We ran r2SCAN on the (1 0 -1) facet of SnY3Se2 (C2/c) (remark: on (10−1), N next to Y, H to Sn and Y) and found that its dissociation barrier of adsorbed NH3 (r2SCAN) is 1.24 eV, its r2SCAN E_act for surface dissociation of NH3 (gas-phase initial state) is 0.19 eV, its EFS(NH3 dissociation, adjacent fragments, r²SCAN) is -0.35 eV and its r2SCAN TS energy for NH3 dissociation relative to the gas-phase molecule and clean surface is 0.195 eV.
When Ru2TaMg (Fm-3m) is calculated with r2SCAN, the bulk modulus B0 is 213 GPa.
We ran HSE06+D3 on In2AgSbTe2 (I-4m2) and found that its theoretical direct gap Eg^dir is 0.63 eV, its theoretical band gap including spin-orbit coupling is 0.39 eV, its density is 6.04 g/cc and its energy above the lowest-energy combination of other phases is 26 meV/atom.
We ran r2SCAN on Au3SmLi2 (P63/mmc) and found that its density is 11.14 g/cc, its energy above the lowest-energy combination of other phases is 16 meV/atom and its DOS at EF is 0.53 per eV per atom.
When AlCdSbTe (R3m) is calculated with QSGW, the lowest direct quasiparticle bandgap at the QSGW level is 2.25 eV.
We ran the study of adsorption in HSE06+D4 (starting from r2SCAN's structures) on the (1 0 0) facet of Cu3Sc (Pm-3m) and found that its adsorption energy of sulfur from HSE06 with the D4 dispersion correction is -3.32 eV.
When Mo3Hf2Si4 (Pnma) is calculated with r2SCAN, the modulus of rigidity is 109 GPa and the modulus of elasticity is 277 GPa.
When Cu8Ga7RhO16 (C2/m) is calculated with r2SCANh, the volume per atom is 11 Å3/atom.
We ran r2SCAN on Ta4Mo3Ir (Pmmm) and found that its bulk modulus B0 is 255 GPa.
We ran r2SCAN on the (001) surface of Ca3Au4Ga4 (Immm) and found that its workfunction is 4.2 eV.
We ran r2SCAN+rVV10 on CuB2C8N8 (C2/m) and found that its modulus of rigidity is 9 GPa and its modulus of elasticity is 23 GPa.
We ran HSE06 with spin-orbit coupling on Ag3AsSe4 (I-42m) and found that its theoretical band gap is 0.5 eV.